MoW₃ (0001) (space group R3̄m), d_slab = 3.7 Å
functional: MACE-MPA-0 (machine-learned potential)
surface energy per unit area: 3.29 J/m²

CMoNTa (112̄0) (space group P3m1), d_slab = 5.9 Å
functional: PET-OMat-S (machine-learned potential)
surface energy per unit area: 2.01 J/m²

V2ZnAl (space group P4/mmm), (110) surface, 7.3 Å film
functional: DFT (PBE)
surface energy per unit area: 2.02 J/m²

MgS₅Zn₄ (112̄0) (space group R3m), d_slab = 7.8 Å
functional: DFT-LDA
remark: doubtful: it includes the strain energy of another functional's geometry
surface energy per unit area: 0.69 J/m²

BeCuIrLi (110) (space group F4̄3m), d_slab = 7.8 Å
functional: DFT (PBEsol)
surface energy per unit area: 1.49 J/m²

HfTiSe4 (space group P21/m), (010) surface, 7.7 Å film
functional: MACE-MPA-0 (machine-learned potential)
surface energy per unit area: 0.26 J/m²

Au₃CuSn₄ (100) (space group C2/m), d_slab = 10.8 Å
functional: DFT-LDA
remark: doubtful: it includes the strain energy of another functional's geometry
surface energy per unit area: 1.32 J/m²

Mn (manganese) (space group Fm3̄m), (001) surface plane, d_slab = 14.0 Å
functional: DFT-LDA
remark: doubtful: it includes the strain energy of another functional's geometry
surface energy per unit area: 3.88 J/m²

NiZnInBi (space group P3m1), (11-20) surface, 4.3 Å film
functional: AM05
remark: doubtful: it includes the strain energy of another functional's geometry
surface energy per unit area: 0.88 J/m²

AlInNSb (112̄0) (space group P3m1), d_slab = 7.9 Å
functional: DFT (PBE)
surface energy per unit area: 0.14 J/m²

Ag2PdSn (space group P21/m), (010) surface, 7.0 Å film
functional: SevenNet-l3i5 (machine-learned potential)
surface energy per unit area: 0.64 J/m²

As₄In₅P (112̄0) (space group R3m), d_slab = 6.4 Å
functional: DFT (PBEsol)
surface energy per unit area: 0.60 J/m²

CGeSi₄ (112̄0) (space group P3m1), d_slab = 5.4 Å
functional: MS2
remark: doubtful: it includes the strain energy of another functional's geometry
surface energy per unit area: 0.97 J/m²

Pb₅Se₃Te₂ (110) (space group C2/m), d_slab = 8.3 Å
functional: rSCAN
remark: doubtful: it includes the strain energy of another functional's geometry
surface energy per unit area: 0.37 J/m²

hexagonal LiZnSb (space group P63mc), (10-10) surface, 11.6 Å film
functional: PET-MAD-S 1.6+D3(BJ) (machine-learned potential)
surface energy per unit area: 1.19 J/m²

stage-1 C₆Li (101̄0), d_slab = 3.7 Å
functional: rSCAN
remark: doubtful: it includes the strain energy of another functional's geometry
surface energy per unit area: 3.70 J/m²

As₂CaFeMn (100) (space group I4̄m2), d_slab = 3.8 Å
functional: SevenNet-l3i5 (machine-learned potential)
surface energy per unit area: 0.98 J/m²

zincblende cadmium telluride (110), d_slab = 9.4 Å
functional: DFT (PBE)
surface energy per unit area: 0.20 J/m²

B2 rubidium iodide (110), d_slab = 15.4 Å
functional: SevenNet-0+D3(BJ) (machine-learned potential)
surface energy per unit area: 0.19 J/m²

Co₂Si₂Zr (100) (space group I4/mmm), d_slab = 7.4 Å
functional: MACE-MPA-0 (machine-learned potential)
surface energy per unit area: 2.34 J/m²

Cu3Au-type Ir₃Zr (111), d_slab = 4.6 Å
functional: PET-OMat-S (machine-learned potential)
surface energy per unit area: 2.15 J/m²

MgO₄Zn₃ (112̄0) (space group P3m1), d_slab = 8.2 Å
functional: SevenNet-l3i5 (machine-learned potential)
surface energy per unit area: 1.00 J/m²

AgCuZr₄ (100) (space group C2/m), d_slab = 17.1 Å
functional: DFT-LDA
remark: doubtful: it includes the strain energy of another functional's geometry
surface energy per unit area: 2.43 J/m²

KBiS2 (space group R-3m), (10-10) surface, 7.2 Å film
functional: r2SCAN meta-GGA
surface energy per unit area: 0.52 J/m²